r2SCAN meta-GGA predicts that the (11-20) facet of TiZnN2 (space group #156) has an E_surf of 1.44 J m-2.
r2SCAN meta-GGA gives LaCuO2 (space group P63/mmc) a net spin moment of 0.00 μB per atom.